Computed values

Within PBEsol, ZrWTe8 in P422 (+2.4% uniaxial strain along [110], other dimensions held) is found to have an electronic density of states near the Fermi level (within about 0.2 eV) of 0.298 states/eV per atom, a strain energy per atom of 3.898 meV atom⁻¹ and a uniaxial stress (tension positive) of 1.740 GPa. tetragonal Cr2 Fe1 N1 Ru1 in P4/mmm, no. 123 (under biaxial strain of +2% in the (110) plane, other dimensions fixed) was studied in PBEsol, where its electronic density of states near the Fermi level (within about 0.2 eV) equals 1.256 states/eV per atom, its strain energy per atom equals 18.54 meV atom⁻¹ and its mean in-plane stress (negative in compression) equals 13.53 GPa. B2 YRh was studied in r²SCAN (remark: doubtful), where its electronic density of states near the Fermi level (within about 0.2 eV) equals 0.496 states/eV per atom and its Fermi-surface average of vF equals 5.247 10⁵ m/s. Within MS2, tetragonal Co1 Fe6 Pt1 in P4/mmm, no. 123 (under biaxial strain of +3% in the (110) plane, other dimensions fixed) is found to have an electronic density of states near the Fermi level (within about 0.2 eV) of 0.464 states/eV per atom, a near-EF spin polarization of -36.81 % and a maximum atom-resolved spin moment of 2.899 μB. Within PBE, tetragonal Ga1 N1 Ni1 V2 in P4/mmm, no. 123 is found to have an electronic density of states near the Fermi level (within about 0.2 eV) of 0.566 states/eV per atom. hexagonal Cu1 Sn1 in P6₃/mmc, no. 194 (in the unit cell of AuSn) was studied in PBEsol, where its electronic density of states near the Fermi level (within about 0.2 eV) equals 0.405 states/eV per atom and its Fermi-surface average of vF equals 10.24 10⁵ m/s. hexagonal Bi1 Sb1 Sc6 in P6̄m2, no. 187 was studied in rSCAN, where its electronic density of states near the Fermi level (within about 0.2 eV) equals 1.272 states/eV per atom. rhombohedral Co1 Fe1 Si4 in R3̄m, no. 166 (-1.2% [11̄00] uniaxial strain) was studied in SCAN, where its electronic density of states near the Fermi level (within about 0.2 eV) equals 0.562 states/eV per atom. Within rev-vdW-DF2, VSn2S6 in P-3m1 (at 1 GPa) (remark: doubtful: the average over energy may be far from the value at the Fermi level itself, and can even change the other way) is found to have an electronic density of states near the Fermi level (within about 0.2 eV) of 0.321 states/eV per atom. Within PBE, trigonal Au1 Cu1 Ge2 in P3̄m1, no. 164 ((101̄0) in-plane biaxial strain of +2%) is found to have an electronic density of states near the Fermi level (within about 0.2 eV) of 0.372 states/eV per atom, a Fermi-surface average of vF of 9.649 10⁵ m/s, a strain energy per atom of 4.764 meV atom⁻¹ and a mean in-plane stress (negative in compression) of 2.232 GPa. rhombohedral Sb2 Ta3 in R3̄m, no. 166 (in the unit cell of V₃Sb₂) was studied in r²SCAN, where its electronic density of states near the Fermi level (within about 0.2 eV) equals 0.543 states/eV per atom. monoclinic Pd1 Pt1 Si1 in Pm, no. 6 (under biaxial strain of +2.25% in the (001) plane, other dimensions fixed) was studied in PBEsol, where its electronic density of states near the Fermi level (within about 0.2 eV) equals 0.213 states/eV per atom, its strain energy per atom equals 19.71 meV atom⁻¹ and its mean in-plane stress (negative in compression) equals 9.331 GPa. rhombohedral C1 Nb2 O1 in R3̄m, no. 166 (+2% [11̄00] uniaxial strain) was studied in LDA, where its electronic density of states near the Fermi level (within about 0.2 eV) equals 0.307 states/eV per atom and its Fermi-surface average of vF equals 7.040 10⁵ m/s. orthorhombic Cr1 N2 Nb1 in Pmm2, no. 25 was studied in r²SCAN, where its electronic density of states near the Fermi level (within about 0.2 eV) equals 0.454 states/eV per atom and its Fermi-surface average of vF equals 2.741 10⁵ m/s. Within LDA (VWN), tetragonal C5 Hf2 Nb2 Ti1 in I4mm, no. 107 (at 8 GPa) is found to have an electronic density of states near the Fermi level (within about 0.2 eV) of 0.279 states/eV per atom. Within r2SCAN+rVV10, trigonal Se5 Te1 Zr3 in P3m1, no. 156 (remark: doubtful) is found to have an electronic density of states near the Fermi level (within about 0.2 eV) of 0.094 states/eV per atom.